DFT results

| crystal | space group | functional | remark | result |
|---|---|---|---|---|
| Sc2InS4 | Fd-3m | r2SCAN | - | phonon-limited resistivity at room temperature along the most conductive direction (r2SCAN, with any spin-orbit correction) 139.35 micro-ohm cm |
| Ce2NiPtSn2 | Pmc2_1 | r2SCAN | - | volume 23 Å³ per atom |
| Li2NiMn(PO4)2 | Pmc2_1 | r²SCAN+U | without LO-TO splitting | highest optical phonon frequency at Γ 1133 1/cm |
| SmPtGe | Pnma | PBEsol | - | logarithmic average phonon frequency ω_log 10.9 meV; intrinsic London penetration depth 67 nm; coherence length ξ of the defect-free superconductor 279 nm; relative width of the superconducting gap distribution on the Fermi surface 38 %; λ_ep⟨(ħω)²⟩ 87 meV² |
| MnSi2 | P4/mmm | r2SCAN | - | 1/α at 30.4 nm (TDDFT) 59.0 nm; 1/α at 58.4 nm (TDDFT) 15.9 nm; reflectivity at 30.4 nm (TDDFT) 0.37 %; reflectivity at 58.4 nm (TDDFT) 25.5 % |
| Y5GeTe5 | C2/m | r²SCAN, for the best-conducting or the mean polarisation | - | lowest plasmon energy for the electric field along the most conductive direction or averaged over directions 0.94 eV |
| ordered AlAs0.875P0.125 | F-43m | r²SCAN+rVV10 | - | ρ 3.57 g/cm3; energy above the lowest-energy combination of other phases 3 meV/atom; cohesive energy 4.05 eV/atom |
| TlSn2Se3 | P-3m1 | r²SCAN+rVV10 | - | middle principal plasma frequency normalised by the highest 0.92; total solar absorptance of a smooth, flat surface 55 %; visible light transmittance of a film 10 nm thick 20 %; localized surface plasmon resonance quality factor −ε_1/ε_2 at 633 nm 0.00; R(633 nm) 46 %; reflectance difference between polarizations at 633 nm 0 points |
| Ni3Sn2 | Pnma | r2SCAN | - | bulk elastic modulus 147 GPa |
| Cu2SnSeS2 | Cc | r²SCANh | - | calculated band gap 0.5 eV |
| Hf8C2N3 | C2/m | r2SCAN | - | plasma energy ħω_p (r2SCAN) 3.04 eV; ρ(300 K) for 8 nm × 8 nm wire from r2SCAN 56.8 micro-ohm cm; phonon contribution to the electrical resistivity at 77 K (Ziman formula) 7.46 micro-ohm cm; r2SCAN Drude scattering time τ at room temperature 10.1 fs; r2SCAN phonon-limited TCR at room temperature 0.402 % per K; ρ_max/ρ_min over crystal directions in r2SCAN 1.65 |
| Pd3Pb2Sb (0 1 0) surface | Cmc2_1 | r²SCAN+rVV10 | perhaps lowered by a distortion | surface energy per unit area 1.0 J/m² |